DFT results

r2SCAN+D3(BJ) gives a freestanding sheet of Sb2SeTe2 (in-plane εxx = εyy = +1.2%) (remark: doubtful) an ionization energy of 5.14 eV.
HSE06 predicts that a freestanding sheet of Hf3S5Se (in-plane εxx = εyy = +0.75%) has an ionization energy of 6.77 eV.
HSE06@PBE predicts that a freestanding sheet of W2MoS5Se (remark: doubtful) has an ionization energy of 5.95 eV.
r2SCAN predicts that a sheet of In3GaSe3S (+0.75% biaxial strain in its plane) has an ionization energy of 6.24 eV.
revPBE gives a freestanding sheet of bismuth(III) chloride (uniaxial strain of +1.6% in the sheet plane, transverse to the shortest primitive vector, no Poisson relaxation) an ionization energy of 7.74 eV.
HSE06 predicts that a freestanding sheet of plumbous oxide has an ionization energy of 5.26 eV.
r2SCAN predicts that a freestanding sheet of copper dichloride (uniaxial strain of +3% in the sheet plane, transverse to the shortest primitive vector, no Poisson relaxation) (remark: doubtful) has an ionization energy of 7.07 eV.
PBEsol gives a sheet of MoSe2 (+2.4% uniaxial strain in its plane, at right angles to a shortest lattice vector, other dimensions held) an ionization energy of 5.42 eV.
PBE predicts that a sheet of BiSb3Se2Te4 has an ionization energy of 5.03 eV.
PBE+D3(BJ) predicts that a freestanding sheet of arsenous iodide (in-plane εxx = εyy = +2%) has an ionization energy of 6.31 eV.
HSE06@PBE gives a sheet of Mg2SnSe6S (remark: doubtful) an ionization energy of 6.73 eV.
HSE06 predicts that a sheet of Sn2ZrS6 has an ionization energy of 7.54 eV.
PW91 gives a sheet of GeSe an ionization energy of 4.75 eV.
HSE06 gives a freestanding sheet of Mo2SSe3 (uniaxial Δa/a0 = +2%, with a the shortest lattice vector) (remark: doubtful) an ionization energy of 5.76 eV.
PBE predicts that a freestanding sheet of Mo3WS8 (in-plane εxx = εyy = +3.2%) has an ionization energy of 5.67 eV.
PBE+D3(BJ) predicts that a freestanding sheet of BiSbSe2Te (uniaxial Δa/a0 = +4%, with a the shortest lattice vector) has an ionization energy of 5.58 eV.
rSCAN gives a freestanding sheet of germanium(II) telluride (in-plane εxx = εyy = -1%) an ionization energy of 4.23 eV.
r2SCAN gives a freestanding sheet of gallium monoselenide (in-plane εxx = εyy = +1%) an ionization energy of 6.00 eV.
PBE gives a freestanding sheet of MgZnBr4 (keeping the MgCdBr4 lattice) an ionization energy of 7.32 eV.
r2SCAN predicts that a freestanding sheet of Ga2TeSe (uniaxially strained in-plane by +2%, normal to a shortest lattice vector) (remark: doubtful) has an ionization energy of 5.78 eV.
PBE predicts that a freestanding sheet of VReS4 has an ionization energy of 5.64 eV.
rVV10 predicts that a freestanding sheet of WMoO6 (in-plane εxx = εyy = +2%) (remark: doubtful) has an ionization energy of 9.00 eV.
r2SCAN gives a freestanding sheet of In6TeSSe4 (uniaxial strain of +3.2% in the sheet plane, transverse to the shortest primitive vector, no Poisson relaxation) (remark: doubtful) an ionization energy of 6.00 eV.
PBEsol predicts that a freestanding sheet of CrPSe4 (in-plane εxx = εyy = +3%) has an ionization energy of 5.37 eV.